Simulation summary

[r²SCAN+rVV10] orthorhombic phosphorus sesquisulfide in No. 62, (210) surface plane: surface energy per unit area = 0.14 J m⁻²
[r²SCAN+rVV10] As3Se2 in R-3m, (01-15) surface (remark: perhaps lowered by a distortion): surface energy per unit area = 0.23 J m⁻²
[r²SCAN+rVV10] zinc blende manganese sulfide, (331) surface plane (remark: may be polar): surface energy per unit area = 0.92 J m⁻²
[r2SCAN meta-GGA] orthorhombic MgAg3Sn in No. 63, (151) surface plane: surface energy per unit area = 0.64 J m⁻²
[r2SCAN meta-GGA] Mn2Fe3Al3 in Immm, (112) surface: surface energy per unit area = 1.93 J m⁻²
[r²SCAN+rVV10] tetragonal CdIn2SnAs4 in No. 121, (110) surface plane: surface energy per unit area = 0.69 J m⁻²
[r²SCAN+rVV10] monoclinic In6Se7 in No. 11, (001) surface plane: surface energy per unit area = 0.34 J m⁻²
[r²SCAN+rVV10] La5IrIn2 in Pbam, (110) surface: surface energy per unit area = 1.03 J m⁻²